Fe:HfO2 in the antipolar Pbca phase, 6.25 cation% Fe, with compensating V_O on 1.56% of O sites (fully relaxed, single Hf30Fe2O63 SQS) was studied in r2SCAN+rVV10, where its effective coordination number of Fe equals 5.7, its mean bond length of Fe equals 2.063 Å, its effective coordination number of Hf equals 6.8, its mean bond length of Hf equals 2.129 Å, its effective coordination number of O equals 3.4 and its mean bond length of O equals 2.124 Å. Within r2SCAN+rVV10, P42/nmc tetragonal Hf0.5Zr0.5O2, Fe on 12.5% of cation sites, compensating O vacancies on 3.12% of O sites (fully relaxed, single Hf14Zr14Fe4O62 SQS) (remark: the tetragonal cell is distorted, and is tetragonal only on average) is found to have an effective coordination number of Fe of 4.3, a mean bond length of Fe of 1.939 Å, an effective coordination number of Hf of 6.6, a mean bond length of Hf of 2.126 Å, an effective coordination number of Zr of 6.8 and a mean bond length of Zr of 2.153 Å.